RPBE predicts that the clean TaC(100) surface with an adsorbed Au_6 cluster (lowest form found, unreacted with the surface) (remark: the same calculation in r2SCAN+rVV10 missed its lab check; a larger cell may hold a lower, longer shape) has a per-atom dissociation energy of the supported cluster into isolated adatoms of 0.13 eV, a reaction energy for cluster(N) → cluster(N−1) + isolated adatom, all adsorbed of -0.15 eV, an energy per metal atom referenced to the bulk phase of the metal of 0.26 eV, a binding energy per atom relative to free atoms (positive = bound) of 2.20 eV, a splitting energy into 4-atom + 2-atom adsorbed clusters of 0.06 eV and a splitting energy into 3-atom + 3-atom adsorbed clusters of 0.55 eV. DFT (PBEsol) predicts that a 4-atom Ni cluster on bare Ta-terminated θ-TaN(0001) (lowest form found, unreacted with the surface) (remark: the same calculation in r2SCAN+rVV10 missed its lab check) has a per-atom dissociation energy of the supported cluster into isolated adatoms of 0.07 eV, a reaction energy for cluster(N) → cluster(N−1) + isolated adatom, all adsorbed of 0.10 eV, an energy per metal atom referenced to the bulk phase of the metal of -0.27 eV, a binding energy per atom relative to free atoms (positive = bound) of 5.73 eV and a splitting energy into 2-atom + 2-atom adsorbed clusters of 0.22 eV. r2SCAN+rVV10 predicts that the clean RuAl(110) surface with an adsorbed Ir_4 cluster (lowest form found, unreacted with the surface) (remark: this method missed its lab check; a larger cell may hold a lower, longer shape; the program warned about an electronic state; the slab's magnetism may be an artefact) has a per-atom dissociation energy of the supported cluster into isolated adatoms of 0.55 eV, a reaction energy for cluster(N) → cluster(N−1) + isolated adatom, all adsorbed of 0.78 eV, an energy per metal atom referenced to the bulk phase of the metal of 0.96 eV, a binding energy per atom relative to free atoms (positive = bound) of 6.61 eV and a splitting energy into 2-atom + 2-atom adsorbed clusters of 0.53 eV. DFT (PBEsol) gives In 5-atom cluster on the bare (001) face of tetragonal W2N (β-Mo2N-type) (lowest form found, unreacted with the surface) (remark: the same calculation in r2SCAN+rVV10 missed its lab check; the surface is metastable, as it has a lower form) a per-atom dissociation energy of the supported cluster into isolated adatoms of -0.01 eV, a reaction energy for cluster(N) → cluster(N−1) + isolated adatom, all adsorbed of 0.02 eV, a binding energy per atom relative to free atoms (positive = bound) of 3.50 eV and a splitting energy into 3-atom + 2-atom adsorbed clusters of 0.39 eV. r2SCAN+rVV10 gives Sn2 supported on H-capped Si(111), with a single H atom per top-layer Si atom (lowest form found, unreacted with the surface) (remark: this method missed its lab check; rests on an intact structure that is metastable against reacting with the surface) a per-atom dissociation energy of the supported cluster into isolated adatoms of 0.78 eV, a reaction energy for cluster(N) → cluster(N−1) + isolated adatom, all adsorbed of 1.57 eV and a binding energy per atom relative to free atoms (positive = bound) of 1.58 eV. HSE06+D3(BJ)//r2SCAN+rVV10 gives the clean GaN(10-10) surface with an adsorbed Ru_2 cluster (lowest form found, unreacted with the surface) (remark: the same calculation in r2SCAN+rVV10 missed its lab check) a per-atom dissociation energy of the supported cluster into isolated adatoms of 0.91 eV, a reaction energy for cluster(N) → cluster(N−1) + isolated adatom, all adsorbed of 1.81 eV and a binding energy per atom relative to free atoms (positive = bound) of 3.67 eV. HSE06+D3(BJ)//r2SCAN+rVV10 gives 6-atom indium cluster on an unsupported MoS2 monolayer with one out of 16 upper-layer S atoms missing (lowest form found, unreacted with the surface) (remark: the same calculation in r2SCAN+rVV10 missed its lab check; each separated part has a vacancy of its own; a larger cell may hold a lower, longer shape; the program warned about an electronic state; the flat form isn't level) a per-atom dissociation energy of the supported cluster into isolated adatoms of -0.58 eV and a splitting energy into 4-atom + 2-atom adsorbed clusters of -1.44 eV. DFT (PBEsol) predicts that Ag 2-atom cluster supported on TiN(111) with a complete O layer occupying the next layer of N sites (lowest form found, unreacted with the surface) (remark: the same calculation in r2SCAN+rVV10 missed its lab check; an idealized termination) has a per-atom dissociation energy of the supported cluster into isolated adatoms of 0.14 eV, a reaction energy for cluster(N) → cluster(N−1) + isolated adatom, all adsorbed of 0.28 eV, an energy per metal atom referenced to the bulk phase of the metal of 1.84 eV and a binding energy per atom relative to free atoms (positive = bound) of 1.24 eV. r2SCAN+rVV10 predicts that Ru(0001)-supported W2 cluster (lowest form found, unreacted with the surface) (remark: this method missed its lab check) has a per-atom dissociation energy of the supported cluster into isolated adatoms of -0.13 eV, a reaction energy for cluster(N) → cluster(N−1) + isolated adatom, all adsorbed of -0.25 eV, an energy per metal atom referenced to the bulk phase of the metal of 1.64 eV and a binding energy per atom relative to free atoms (positive = bound) of 6.71 eV. r2SCAN+rVV10 gives the clean InP(110) surface with an adsorbed Ti_3 cluster (lowest form found, including any reaction with the surface) (remark: this method missed its lab check; may include a change of the surface itself; an atom lies within the surface; it reacts with the surface, and a lower structure may well be missing) a per-atom dissociation energy of the supported cluster into isolated adatoms of 0.60 eV, an energy per metal atom referenced to the bulk phase of the metal of -0.04 eV and a binding energy per atom relative to free atoms (positive = bound) of 4.92 eV. rev-vdW-DF2 gives a 2-atom Bi cluster on bare α-Al2O3(0001) (lowest form found, unreacted with the surface) (remark: the same calculation in r2SCAN+rVV10 missed its lab check; the flat form isn't level) a per-atom dissociation energy of the supported cluster into isolated adatoms of 0.98 eV, a reaction energy for cluster(N) → cluster(N−1) + isolated adatom, all adsorbed of 1.97 eV and a binding energy per atom relative to free atoms (positive = bound) of 2.09 eV. RPBE predicts that Ta(110)-supported Ti4 cluster (lowest form found, unreacted with the surface) (remark: the same calculation in r2SCAN+rVV10 missed its lab check) has a per-atom dissociation energy of the supported cluster into isolated adatoms of 0.35 eV, a reaction energy for cluster(N) → cluster(N−1) + isolated adatom, all adsorbed of 0.51 eV, an energy per metal atom referenced to the bulk phase of the metal of 0.03 eV, a binding energy per atom relative to free atoms (positive = bound) of 4.78 eV and a splitting energy into 2-atom + 2-atom adsorbed clusters of 0.75 eV. rev-vdW-DF2 predicts that a 2-atom Rh cluster on Si0.5Ge0.5(100)-(2×1), with one H on each dimer atom (lowest form found, including any reaction with the surface) (remark: the same calculation in r2SCAN+rVV10 missed its lab check; an atom lies within the surface; it reacts with the surface, and a lower structure may well be missing) has a per-atom dissociation energy of the supported cluster into isolated adatoms of 0.04 eV, an energy per metal atom referenced to the bulk phase of the metal of 0.99 eV and a binding energy per atom relative to free atoms (positive = bound) of 5.12 eV. DFT (PBEsol) gives an adsorbed antimony cluster of 5 atoms on single-layer WSe2 (lowest form found, unreacted with the surface) (remark: the same calculation in r2SCAN+rVV10 missed its lab check) a per-atom dissociation energy of the supported cluster into isolated adatoms of 2.30 eV, a reaction energy for cluster(N) → cluster(N−1) + isolated adatom, all adsorbed of 1.70 eV, a binding energy per atom relative to free atoms (positive = bound) of 2.54 eV and a splitting energy into 3-atom + 2-atom adsorbed clusters of 2.50 eV. rev-vdW-DF2 gives an adsorbed iridium cluster of 2 atoms on single-layer WS2 (lowest form found, unreacted with the surface) (remark: the same calculation in r2SCAN+rVV10 missed its lab check; rests on an intact structure that is metastable against reacting with the surface; the flat form isn't level) a per-atom dissociation energy of the supported cluster into isolated adatoms of 0.44 eV, a reaction energy for cluster(N) → cluster(N−1) + isolated adatom, all adsorbed of 0.88 eV, an energy per metal atom referenced to the bulk phase of the metal of 4.18 eV and a binding energy per atom relative to free atoms (positive = bound) of 3.52 eV. HSE06+D3(BJ)//r2SCAN+rVV10 gives a cluster of 6 molybdenum atoms on a silanized, (101)-oriented α-cristobalite SiO2 substrate with 2.4 trimethylsilyloxy and 2.4 OH groups per square nanometre (lowest form found, unreacted with the surface) (remark: the same calculation in r2SCAN+rVV10 missed its lab check; an atom lies within the surface; may include a change of the surface itself; includes the cost of raising sunken adatoms to the surface; rests on an intact structure that is metastable against reacting with the surface) a per-atom dissociation energy of the supported cluster into isolated adatoms of 2.16 eV. rev-vdW-DF2 gives the m-HfO2(-111)-supported Ni_5 cluster (bare support) (lowest form found, unreacted with the surface) (remark: the same calculation in r2SCAN+rVV10 missed its lab check; rests on an intact structure that is metastable against reacting with the surface) a per-atom dissociation energy of the supported cluster into isolated adatoms of 1.44 eV and a reaction energy for cluster(N) → cluster(N−1) + isolated adatom, all adsorbed of 1.98 eV. r2SCAN+rVV10 gives the clean AlN(10-10) surface with an adsorbed Sb_2 cluster (lowest form found, unreacted with the surface) (remark: this method missed its lab check) a per-atom dissociation energy of the supported cluster into isolated adatoms of 0.71 eV, a reaction energy for cluster(N) → cluster(N−1) + isolated adatom, all adsorbed of 1.43 eV and a binding energy per atom relative to free atoms (positive = bound) of 3.02 eV. RPBE gives Ti(0001)-supported Al6 cluster (lowest form found, unreacted with the surface) (remark: the same calculation in r2SCAN+rVV10 missed its lab check; a larger cell may hold a lower, longer shape; rests on an intact structure that is metastable against reacting with the surface; the slab's magnetism may be an artefact) a per-atom dissociation energy of the supported cluster into isolated adatoms of 0.30 eV, a reaction energy for cluster(N) → cluster(N−1) + isolated adatom, all adsorbed of 0.50 eV, an energy per metal atom referenced to the bulk phase of the metal of -0.40 eV, a binding energy per atom relative to free atoms (positive = bound) of 3.55 eV, a splitting energy into 4-atom + 2-atom adsorbed clusters of 0.77 eV and a splitting energy into 3-atom + 3-atom adsorbed clusters of 0.72 eV. r2SCAN+rVV10 predicts that cluster of 4 W atoms on W(110) (lowest form found, unreacted with the surface) (remark: this method missed its lab check) has a per-atom dissociation energy of the supported cluster into isolated adatoms of 0.43 eV, a reaction energy for cluster(N) → cluster(N−1) + isolated adatom, all adsorbed of 1.05 eV, an energy per metal atom referenced to the bulk phase of the metal of 1.02 eV, a binding energy per atom relative to free atoms (positive = bound) of 7.33 eV and a splitting energy into 2-atom + 2-atom adsorbed clusters of 1.27 eV. RPBE predicts that Ag(111)-supported Co6 cluster (lowest form found, unreacted with the surface) (remark: the same calculation in r2SCAN+rVV10 missed its lab check) has a per-atom dissociation energy of the supported cluster into isolated adatoms of 1.02 eV, a reaction energy for cluster(N) → cluster(N−1) + isolated adatom, all adsorbed of 1.28 eV, an energy per metal atom referenced to the bulk phase of the metal of 1.45 eV, a binding energy per atom relative to free atoms (positive = bound) of 2.90 eV, a splitting energy into 4-atom + 2-atom adsorbed clusters of 2.21 eV and a splitting energy into 3-atom + 3-atom adsorbed clusters of 2.32 eV. r2SCAN+rVV10 predicts that a supported cluster of 3 copper atoms on bare β-Si3N4(0001) (lowest form found, unreacted with the surface) (remark: this method missed its lab check; the surface is metastable, as it has a lower form) has a per-atom dissociation energy of the supported cluster into isolated adatoms of 0.09 eV, a reaction energy for cluster(N) → cluster(N−1) + isolated adatom, all adsorbed of 0.19 eV, an energy per metal atom referenced to the bulk phase of the metal of 0.37 eV and a binding energy per atom relative to free atoms (positive = bound) of 3.77 eV. r2SCAN+rVV10 predicts that the clean NiAl(110) surface with an adsorbed Ru_6 cluster (lowest form found, unreacted with the surface) (remark: this method missed its lab check; a larger cell may hold a lower, longer shape) has a per-atom dissociation energy of the supported cluster into isolated adatoms of 0.66 eV, a reaction energy for cluster(N) → cluster(N−1) + isolated adatom, all adsorbed of 0.92 eV, an energy per metal atom referenced to the bulk phase of the metal of 1.46 eV, a binding energy per atom relative to free atoms (positive = bound) of 5.21 eV, a splitting energy into 4-atom + 2-atom adsorbed clusters of 1.26 eV and a splitting energy into 3-atom + 3-atom adsorbed clusters of 2.27 eV. DFT (PBEsol) gives Mg_3 cluster on graphene (lowest form found, unreacted with the surface) (remark: the same calculation in r2SCAN+rVV10 missed its lab check) a per-atom dissociation energy of the supported cluster into isolated adatoms of 0.22 eV, a reaction energy for cluster(N) → cluster(N−1) + isolated adatom, all adsorbed of 0.49 eV, an energy per metal atom referenced to the bulk phase of the metal of 1.44 eV and a binding energy per atom relative to free atoms (positive = bound) of 0.28 eV.